DFT results

Task: estimate the PBEsol+D3(BJ) result for N [No. 136] (remark: doubtful: it includes the strain energy of another functional's geometry).
Answer: energy difference ΔE with respect to the Immm phase -10.11 meV/atom